First-principles data

grain-boundary Co in fcc Cu (Σ13 symmetric tilt, plane (320), axis [001]), substituting for Cu, 4.34 solute atoms per nm²; r2SCAN (remark: the solute's site lies off the boundary plane); d_min(Co-Cu): 2.66 angstrom; Bader charge of the Co solute: 0.26 e; extra boundary-normal displacement of the grains compared with the clean boundary (positive = expansion): 0.01 angstrom; magnetic moment of the Co solute: 1.92 μB